Simulation summary

## iron(II,III) oxide (Fe3O4) in #141, transition: Curie
PBE+U linear response results
linear-response Curie–Weiss temperature Θ_CW: -538 K
linear-response magnon bandwidth W: 89 meV
linear-response spin-wave stiffness constant: 152 meV Å²

## NaFeO2 in Pna21, transition: Néel
r2SCAN linear response results
linear-response Curie–Weiss temperature Θ_CW: -1364 K
linear-response magnon bandwidth W: 163 meV
spin-wave velocity v_sw from linear-response theory: 49.1 km s⁻¹

## VMoO3 in #148
r2SCAN linear response results
linear-response Curie–Weiss temperature Θ_CW: -1118 K

## Ba2ReTcO6 in #225, transition: Curie
PBE linear response results
linear-response Curie–Weiss temperature Θ_CW: -735 K
linear-response magnon bandwidth W: 367 meV

## Mn3GaAs in #129, transition: Néel
r2SCAN linear response results
linear-response Curie–Weiss temperature Θ_CW: -635 K

## SrCoI4 in #88, transition: Néel
r2SCAN linear response results
linear-response Curie–Weiss temperature Θ_CW: -26 K

## Ag3CoF6 in P21/c, transition: Néel
PBE+U linear response results
linear-response Curie–Weiss temperature Θ_CW: -30 K

## rubidium tetrafluoroferrate(III) (RbFeF4) in #123, transition: Néel
r2SCAN linear response results
linear-response Curie–Weiss temperature Θ_CW: -506 K
linear-response magnon bandwidth W: 59 meV
spin-wave velocity v_sw from linear-response theory: 24.5 km s⁻¹

## Na2MnSe2 in #72, transition: Néel
r2SCAN linear response results
linear-response Curie–Weiss temperature Θ_CW: -975 K
linear-response magnon bandwidth W: 100 meV
spin-wave velocity v_sw from linear-response theory: 45.4 km s⁻¹

## KFe2Se3 in Cmcm, transition: Néel
r2SCAN linear response results
linear-response Curie–Weiss temperature Θ_CW: -1313 K
linear-response magnon bandwidth W: 280 meV
spin-wave velocity v_sw from linear-response theory: 87.8 km s⁻¹

## K2CoI2Br2 in #81, transition: Curie
r2SCAN linear response results
linear-response Curie–Weiss temperature Θ_CW: 2 K

## lithium iron(III) oxide (LiFeO2) in #127
r2SCAN linear response results
linear-response Curie–Weiss temperature Θ_CW: -1233 K

## TiMnCo2H in #71, transition: Curie
r2SCAN linear response results
linear-response Curie–Weiss temperature Θ_CW: 1147 K
linear-response magnon bandwidth W: 776 meV
linear-response spin-wave stiffness constant: 509 meV Å²

## NiTiN2 in #166
r2SCAN linear response results
linear-response Curie–Weiss temperature Θ_CW: -101 K

## BaMnFeOSe2 in #11, transition: Néel
PBE+U linear response results
linear-response Curie–Weiss temperature Θ_CW: -653 K
linear-response magnon bandwidth W: 68 meV
spin-wave velocity v_sw from linear-response theory: 25.7 km s⁻¹

## cobalt(II) sulfide (CoS) in #186
r2SCAN linear response results
linear-response Curie–Weiss temperature Θ_CW: -711 K
expt.: CoS (P63/mmc): Curie-Weiss temperature = -645 K

## K2ReBr2Cl4 in #139, transition: Néel
PBE linear response results
linear-response Curie–Weiss temperature Θ_CW: -157 K
linear-response magnon bandwidth W: 20 meV
spin-wave velocity v_sw from linear-response theory: 15.1 km s⁻¹

## KFeSe2 in #15, transition: Néel
r2SCAN linear response results
linear-response Curie–Weiss temperature Θ_CW: -1973 K
linear-response magnon bandwidth W: 209 meV
spin-wave velocity v_sw from linear-response theory: 90.0 km s⁻¹

## ZnCoSe2 in #122, transition: Néel
PBE+U linear response results
linear-response Curie–Weiss temperature Θ_CW: -285 K
linear-response magnon bandwidth W: 50 meV
spin-wave velocity v_sw from linear-response theory: 21.1 km s⁻¹

## BaFe2PdO5 in Pmma, transition: Néel
r2SCAN linear response results
linear-response Curie–Weiss temperature Θ_CW: -1291 K
linear-response magnon bandwidth W: 142 meV
spin-wave velocity v_sw from linear-response theory: 56.0 km s⁻¹

## MnVO3 in #2, transition: Néel
r2SCAN linear response results
linear-response Curie–Weiss temperature Θ_CW: -155 K
expt.: Curie-Weiss temperature = -430 K (MnVO3 I, triclinic distorted ilmenite, dc susceptibility)

## TiTeCl2 in #12
r2SCAN linear response results
linear-response Curie–Weiss temperature Θ_CW: 74 K

## MnCoSb2 in #164, transition: Curie
r2SCAN linear response results
linear-response Curie–Weiss temperature Θ_CW: 449 K
linear-response magnon bandwidth W: 771 meV

## Fe3CrO6 in #36, transition: Curie
r2SCAN linear response results
linear-response Curie–Weiss temperature Θ_CW: -1269 K

## SrFe2Se4 in #87, transition: Néel
r2SCAN linear response results
linear-response Curie–Weiss temperature Θ_CW: -2005 K
linear-response magnon bandwidth W: 221 meV
spin-wave velocity v_sw from linear-response theory: 102.7 km s⁻¹

## VTcCl4F2 in C2/m, transition: Curie
r2SCAN linear response results
linear-response Curie–Weiss temperature Θ_CW: -579 K
linear-response magnon bandwidth W: 129 meV

## CaFe2S4 in #14, transition: Néel
r2SCAN linear response results
linear-response Curie–Weiss temperature Θ_CW: -1783 K
linear-response magnon bandwidth W: 218 meV
spin-wave velocity v_sw from linear-response theory: 74.1 km s⁻¹

## HfFe5 in #216, transition: Curie
PBE linear response results
linear-response Curie–Weiss temperature Θ_CW: 1527 K
linear-response magnon bandwidth W: 522 meV

## TlVF3 in #194
r2SCAN linear response results
linear-response Curie–Weiss temperature Θ_CW: -433 K

## Mn3Fe2Se6 in C2, transition: Néel
r2SCAN linear response results
linear-response Curie–Weiss temperature Θ_CW: -1109 K

## VMnNi2Sb2 in #115, transition: Curie
PBE linear response results
linear-response Curie–Weiss temperature Θ_CW: 554 K
linear-response magnon bandwidth W: 403 meV

## KMnGaAs2 in #119, transition: Néel
PBE+U linear response results
linear-response Curie–Weiss temperature Θ_CW: -335 K
linear-response magnon bandwidth W: 57 meV
spin-wave velocity v_sw from linear-response theory: 22.7 km s⁻¹